Computed values

Tl2Ba2CuO6 in I4/mmm, +2.25% biaxial strain in the (100) plane / DFT (PBE) (remark: doubtful) / ε_⊥ (normal to the (100) plane): -1.532 %
tetragonal RbGa3 in I-4m2, #119, under biaxial strain of +2.4% in the (100) plane / DFT (PBE) / ε_⊥ (normal to the (100) plane): -1.915 %
orthorhombic ScAlN2 in Pna21, #33, under biaxial strain of -2.25% in the (100) plane / DFT (PBEsol) / ε_⊥ (normal to the (100) plane): 2.736 %
monoclinic GeSiN2O in Cm, #8, under biaxial strain of -1.6% in the (100) plane / DFT (PBE) / ε_⊥ (normal to the (100) plane): 0.789 %
D022-TiGa3, under biaxial strain of +0.8% in the (100) plane / DFT (PBEsol) (remark: doubtful) / ε_⊥ (normal to the (100) plane): -0.544 %
tetragonal YCu4Al8 in I4/mmm, #139, under biaxial strain of +2% in the (100) plane / DFT (PBE) (remark: doubtful) / ε_⊥ (normal to the (100) plane): -1.309 %
tetragonal dinickel boride (Ni2B) in I4/mcm, #140, under biaxial strain of -1% in the (100) plane / DFT (PBE) (remark: doubtful) / ε_⊥ (normal to the (100) plane): 0.969 %
monoclinic ZrSnS2Se2 in Pm, #6, under biaxial strain of +1.2% in the (100) plane / PBE+D3(BJ) (remark: doubtful) / ε_⊥ (normal to the (100) plane): -1.312 %
monoclinic CoTiNi2Ge4 in Pm, #6, under biaxial strain of +3% in the (100) plane / DFT (PBEsol) / ε_⊥ (normal to the (100) plane): -4.058 %
α-BeCl2 in Ibam, +2% biaxial strain in the (100) plane / r2SCAN+D3(BJ) / ε_⊥ (normal to the (100) plane): -1.366 %
orthorhombic BST 50/50 (BaSrTi2O6) in Pmm2, #25, under biaxial strain of -1% in the (100) plane / DFT (PBEsol) (remark: doubtful: the cell's symmetry or starting geometry may have kept it from a lower structure) / ε_⊥ (normal to the (100) plane): 0.672 %